Computed values

crystal, symmetry, system, method, remark, result
monoclinic zirconium dioxide, P21/c, "Se_O, O site with 3 Zr ligands, mean bond length 2.09 Å, net spin moment 0 μB when the charge is +8 and 1 μB when it is +7", HISS, "it has rearranged away from the named sites; one charge is never the lowest (negative U); an unsure charge correction; one vibration describes it poorly; from an extrapolated curve; such barriers missed their lab check, and real ones can be far lower", "classical electron trapping barrier from configuration-coordinate potential energy curves, defect charge +8 before capture 1.81 eV"
4H-silicon carbide, P63mc, "Ge_Si–v_Si pair, hexagonal–hexagonal Si site pair, spin magnetic moment 3 μB at charge -1 and 2 μB at charge -2, in a higher-lying local minimum at charge -2", HSE06 hybrid DFT, "the spin is unsure; the pair isn't bound at some charges; from an extrapolated curve; such barriers missed their lab check, and real ones can be far lower", "classical electron trapping barrier from configuration-coordinate potential energy curves, defect charge -1 before capture 0.08 eV"
diamond cubic Si, Fd-3m, "Sn on Si's site next to interstitial N, net spin 1 μB at charge 0 and 0 μB at charge -1, in a metastable form at charge 0", HISS, "such barriers missed their lab check, and real ones can be far lower", "classical electron trapping barrier from configuration-coordinate potential energy curves, defect charge 0 before capture 0.03 eV; Marcus barrier for conduction-band electron capture by the 0 charge state 0.03 eV; hole capture barrier from Marcus theory (initial charge state -1) 1.28 eV"
HfO2 (hafnia), Pca21, "C_O, O site with 4 Hf ligands, mean bond length 2.18 Å, net spin moment 1 μB when the charge is +5 and 0 μB when it is +4", HSE06 hybrid DFT, "it has rearranged away from the named sites; one charge is never the lowest (negative U); an unsure charge correction; a lower structure may be missing; such barriers missed their lab check, and real ones can be far lower", "classical electron trapping barrier from configuration-coordinate potential energy curves, defect charge +5 before capture 1.79 eV; Marcus barrier for conduction-band electron capture by the +5 charge state 1.26 eV; classical hole capture barrier at charge +4 from the configuration coordinate diagram 0.00 eV; hole capture barrier from Marcus theory (initial charge state +4) 0.00 eV"
α-aluminum oxide, -, "Co_Al, N↑ − N↓ equivalent to 3 μB at q = -1 and 2 μB at q = -2", HSE06 hybrid DFT, "such barriers missed their lab check, and real ones can be far lower", "classical electron trapping barrier from configuration-coordinate potential energy curves, defect charge -1 before capture 0.02 eV; Marcus barrier for conduction-band electron capture by the -1 charge state 0.01 eV"